Computed values

We ran transition-state theory on PBEsol with r2SCAN+rVV10's prefactor on an adsorbed Mn monomer on Au(111) stretched biaxially by 3% (remark: not checked against measurements; only a scale, as the barrier is under 3 kT) and found that its rate per path of hopping in the easiest direction (100 °C) is 2.6e+11 s⁻¹, its rate per path of hopping in the easiest direction (250 °C) is 5.2e+11 s⁻¹ and its rate per path of hopping in the easiest direction (400 °C) is 7.7e+11 s⁻¹.
When a single Rh atom adsorbed on a pseudomorphic Co single layer on Rh(111) is calculated with transition-state theory on r2SCAN+rVV10 with PBEsol's prefactor (remark: not checked against measurements; it's partly embedded in the top layer; the added element's arrangement is assumed), the rate per path of hopping in the easiest direction (25 °C) is 4.1e+09 s⁻¹, the rate per path of hopping in the easiest direction (100 °C) is 1.6e+10 s⁻¹, the rate per path of hopping in the easiest direction (250 °C) is 7.6e+10 s⁻¹ and the rate per path of hopping in the easiest direction (400 °C) is 1.8e+11 s⁻¹.
We ran transition-state theory on RPBE with r2SCAN+rVV10's prefactor on an adsorbed Ta monomer on Cu(111) stretched biaxially by 3% (remark: not checked against measurements; only a scale, as the barrier is under 3 kT) and found that its rate per path of hopping in the easiest direction (25 °C) is 1.9e+11 s⁻¹, its rate per path of hopping in the easiest direction (100 °C) is 3.2e+11 s⁻¹, its rate per path of hopping in the easiest direction (250 °C) is 5.6e+11 s⁻¹ and its rate per path of hopping in the easiest direction (400 °C) is 7.6e+11 s⁻¹.
We ran transition-state theory on RPBE with r2SCAN+rVV10's prefactor on a single Bi adatom on the Al(110) surface (remark: the same calculation in r2SCAN+rVV10 missed its lab check on barriers) and found that its rate per path of hopping in the easiest direction (25 °C) is 190 s⁻¹, its rate per path of hopping in the easiest direction (100 °C) is 17000 s⁻¹, its rate per path of hopping in the easiest direction (250 °C) is 2.9e+06 s⁻¹ and its rate per path of hopping in the easiest direction (400 °C) is 5e+07 s⁻¹.